Calculated properties

one Sb adatom on free-standing monolayer 1H-MoS₂ with one Mo replaced by Re, saddle-point geometry for through-sheet diffusion by r2SCAN+rVV10 => r_min(Sb–Mo) 2.59 Å, ΔE_def(sheet) 8.11 eV